Compound; Space group; Case; experiment; Functional; Remark; Result
In-substituted wurtzite GaN (4.17% cation-site substitution); -; fully relaxed, single Ga46In2N48 SQS; -; HSE06; not checked against measurements; √(C_33^D/ρ) 8.03 km/s
peroxo species hosting self-trapped holes (charge state +2) in amorphous In-Ga-Zn-O (cation composition 2:3:1); -; within a few Å of a VBM O site (initial bond lengths: O–Zn 1.90 and 1.92 Å, O–In 2.07 Å), E_F = E_CBM, vs. pristine film; -; HSE06; "a learned potential made the glass; not checked against measurements, and a related check on crystals missed; one site in one model"; formation energy of the defect in the +2 charge state 3.26 eV
zirconium trialuminide; I4/mmm, No. 139; Co_{Al} defect, D0_23-ordered, aluminum site at Wyckoff 4c; -; PBEsol + defect scattering theory; "not checked against measurements; the functionals differ widely"; average residual resistivity per at.% over crystal directions, dilute limit 34.2 μΩ cm per at.%
single gas-phase pair of neutral Ne and Cs atoms; -; lowest-lying state found, measured from the free-atom dissociation limit; -; scalar-relativistic r²SCAN; not checked against measurements; "E_int at R = 0.6 Å 621.5 eV; E_int at R = 0.7 Å 388.1 eV; E_int at R = 0.8 Å 241.3 eV; E_int at R = 0.9 Å 149.8 eV; E_int at R = 1 Å 95.00 eV; E_int at R = 1.1 Å 62.25 eV"
an isolated pair of neutral Na and Pd atoms; -; lowest electronic state found, head-on collision, by centre-of-mass energy; -; scalar-relativistic LDA; not checked against measurements; "r_min(E = 1 eV) 1.790 Å; r_min(E = 3 eV) 1.654 Å; r_min(E = 10 eV) 1.436 Å; r_min(E = 30 eV) 1.213 Å; r_min(E = 100 eV) 0.955 Å; r_min(E = 300 eV) 0.718 Å"
antiferrodistortive strontium titanate; -; Al_{Ti} defect, charge +1, spin 1, about C1 symmetry, nucleus: Ti with 6 O at 1.84 to 2.14 Å, 2.14 Å from the atom with the most spin, mean of 2 alike; -; DD-PBE0 on HSE06 geometries; some of the distortion may be the host's own; "A_iso(⁴⁷Ti) 1.14 MHz; axial component of the ⁴⁷Ti hyperfine tensor, (A∥ − a_iso)/2 -0.07 MHz; ⁴⁷Ti QCC 13.1 MHz; Voronoi atomic spin population ρ -0.019 electrons"
2H-molybdenum diselenide; -; Al_{Mo} defect; -; r²SCAN+rVV10 with HSE06 band edges; "the carriers may be the host's own; such peaks were too low in GaN; this method missed its lab check on levels"; luminescence band maximum for radiative capture of an electron by the defect with charge 0 0.83 eV
amorphous InZnO_x (In/Zn = 1/3); -; "Zn atom (bonded to 4 O; 3.74 Å from the defect) at interstitial H (charge +1; as a hydroxyl; nearest metals Zn at 2.3 Å, Zn at 2.4 Å, Zn at 2.5 Å, Zn at 2.6 Å and Zn at 2.7 Å)"; -; LAK on r²SCAN geometries; "such values missed their lab check; a learned potential made the glass"; ⁶⁷Zn quadrupolar coupling constant C_Q 16.1 MHz
Al3Ni5; Cmmm, No. 65; Al_Ni–V_Ni defect complex, cell chosen so that a < b; -; r²SCAN; "not checked against measurements; a lower path may exist"; "activation volume for migration along the a axis 4.1 Å3; ν_0 (Vineyard), a-axis hop 20 THz; magnitude of the imaginary frequency at the saddle point for migration along a 3.9 THz"
Mo; Im-3m; (321) surface; Mo (bcc, Im-3m): mean surface energy 2.2 J/m²; RPBE//rev-vdW-DF2; not checked against measurements; specific surface energy 2.83 J/m²
Mo_Rh in Rh(110) (site depth 4.0 Å); -; -; -; RPBE on rescaled rev-vdW-DF2 geometries; the same calculation in rev-vdW-DF2 missed its lab check on pure metals; "E_f(Mo_Rh) with respect to solid Mo and Rh -1.07 eV; energy of the impurity at this site relative to the same kind of site 5.2 Å deep (negative means more stable here) -0.09 eV"
AlH(CH2CHCH2) adsorbed on Al/Ni-terminated NiAl(110); -; -; -; rev-vdW-DF2; this method missed its lab check; formation energy, ΔE_form, using solid Al, CH4 gas and H2 gas as references 2.13 eV
Co(C2H4)Cl(ads) on CoAl(110) with Al/Co termination; -; -; -; rev-vdW-DF2; -; "q_Bader(ads) -1.60 e; ΔΦ (after minus before adsorption) at one adsorbate per 0.91 nm² -0.39 eV; highest adsorbate normal-mode frequency (harmonic approximation) 2991 cm^-1"
bare monoclinic HfO2(-111); -; "surface Hf atom (bonded to 6 O, and to S of the adsorbate; 1.1 Å below the adsorbate-free surface's top heavy atom) beside intact adsorbed H2S, coverage 0.76 per nm²"; -; PBEsol ΔSCF on r²SCAN+rVV10 geometries; "its lab check passed, but had no case like this; at best metastable, as a reacted form is lower; less sure for a transition metal in a compound"; binding energy offset of the hafnium 4f7/2 photoemission peak from the substrate's own peak 0.21 eV
diamond cubic silicon; Fd-3m, No. 227; Nb_{i} defect, charge 0, spin 1/2, about C3v symmetry, nucleus: Si with 4 Si at 2.31 to 2.40 Å and 1 Nb at 2.52 Å, 2.52 Å from the atom with the most spin; -; DD-PBE0 on HSE06 geometries; "sensitive to the k-mesh; rough, as it's sensitive to the k-mesh; the isotropic part lacks core polarization"; "A_iso(²⁹Si) 15.2 MHz; ²⁹Si dipolar hyperfine coupling T (A∥ = a_iso + 2T) -1.24 MHz"
WI* → W* + I* on Si-terminated tetragonal WSi2(112); -; -; -; harmonic transition-state theory on optB88-vdW//rev-vdW-DF2; the same calculation in rev-vdW-DF2 missed its lab check on barriers; "log10 of the rate constant of the forward reaction in s⁻¹ at 200 °C -3.8; log10 of the rate constant of the forward reaction in s⁻¹ at 300 °C -1.0; log10 of the rate constant of the forward reaction in s⁻¹ at 400 °C 1.0; log₁₀(k_−1/s⁻¹), reverse step, per site with θ = 1 for each reacting adsorbate, T = 300 °C 7.7"